Computed values

formula	case	method	remark	energy relative to 0.5 rock-salt SrO + 0.5 rock-salt BaO [meV per formula unit]
(111)-oriented rock-salt SrO/BaO superlattice	alternating layers 1 and 1 cation planes thick, mechanically free	HSE06 on r2SCAN+rVV10 geometries	not checked against measurements	45.6